First-principles data

- amorphous InGaZnO4 of low density (5.24 g/cm³), O atom (bonded to 2 In and 1 Ga at 1.86 to 2.16 Å), defect-free, quenched sample 6: r²SCAN (remark: such values missed their lab check; a learned potential made the glass) ¹⁷O quadrupolar coupling constant C_Q 4.25 MHz, electric-field-gradient (EFG) asymmetry η 0.89